Formula  Symmetry  Method  Result
In2MoO4(TeO3)2  P2_1/c  r²SCAN+rVV10  second-order elastic constant C11 132 GPa; second-order elastic constant C12 58.1 GPa; second-order elastic constant C13 29.7 GPa; second-order elastic constant C22 138 GPa; second-order elastic constant C23 33.3 GPa; second-order elastic constant C33 79.3 GPa
CoNiPdPt  I-4m2  r²SCAN  interband ε2 at 0.5 eV 80; interband ε2 at 0.75 eV 37; interband ε2 at 1 eV 37; interband ε2 at 1.25 eV 37; interband ε2 at 1.5 eV 33; interband ε2 at 2 eV 30
C5H2N4  Pca2_1  r²SCAN+rVV10  hull distance 398 meV/atom; cohesive energy (E_coh) 5.39 eV atom⁻¹; density 1.52 g/cm³
BaPb2F6  C2/m  r²SCAN  me*[010] 0.57 m_0; conduction-band effective mass at 10° from the a axis 1.5 m_0; effective mass of electrons at an angle of 10° to the normal of the ab plane 3.5 m_0
Mg2MnNb2O8  C2/c  r²SCAN+U  hull distance 4 meV/atom; density 4.68 g/cm³
Rb2Sb2Se3S  P1  r²SCAN+rVV10  bulk modulus 16 GPa
Tl2Ni2TeO6  C2/m  r²SCAN+U  calculated min. direct gap 1.70 eV; calculated band gap in the presence of spin-orbit coupling 1.36 eV
Hf2Ni6Ga  P-3m1  r²SCAN  interband ε2 at 0.5 eV 82; interband ε2 at 0.75 eV 52; interband ε2 at 1 eV 39; interband ε2 at 1.25 eV 33; interband ε2 at 1.5 eV 32; interband ε2 at 2 eV 24